compound, case, functional, strain energy [meV/atom], mean in-plane normal stress in the tension-positive convention [GPa]
vacancy-ordered double perovskite Rb₂SnBr₆, +3% equibiaxial strain in (110), r2SCAN, 4.365, 0.674